With PET-OMat-S (machine-learned potential), we obtain for the (101) surface of Sc5Co4Ga (P4/mmm) (9.2 Å film) a surface formation energy of 1.76 J/m^2.

With PET-MAD-S 1.6 (machine-learned potential), we obtain for the Zn6Zr2Sc (10-10) surface (P6/mmm, No. 191) (slab thickness = 12.8 Å) a surface formation energy of 1.77 J/m^2.

With BLYP, we obtain for the MnTiO4 (100) surface (I-4m2, No. 119) (slab thickness = 7.4 Å) (remark: doubtful: it includes the strain energy of another functional's geometry) a surface formation energy of 0.45 J/m^2.

Calculations on the (100) surface of Cs3TaO4 (I-42m) (15.3 Å film) with r²SCAN+D3(BJ)-ATM yield a surface formation energy of 0.34 J/m^2.

Calculations on the B2PAs (110) surface (I-42d, No. 122) (slab thickness = 8.2 Å) with HSE yield a surface formation energy of 1.90 J/m^2.

With DFT-LDA, we obtain for the Nb3TiC2P2 (11-20) surface (P3m1, No. 156) (slab thickness = 4.9 Å) (remark: doubtful: it includes the strain energy of another functional's geometry) a surface formation energy of 2.92 J/m^2.

With mBEEF, we obtain for the Sc3As2S (001) surface (Immm, No. 71) (slab thickness = 11.3 Å) (remark: doubtful: it includes the strain energy of another functional's geometry) a surface formation energy of 1.42 J/m^2.

With HISS, we obtain for the VN (110) surface (I4_1md, No. 109) (slab thickness = 4.7 Å) (remark: doubtful: it includes the strain energy of another functional's geometry) a surface formation energy of 3.30 J/m^2.